| Formula | Space group | Method | Hole effective mass (harmonic mean over directions) [m0] |
|---|---|---|---|
| TaGa₂AsO₈ | Cmmm | r²SCAN | 1.724 |
| In4AlP4As | Imm2 | r²SCAN | 0.200 |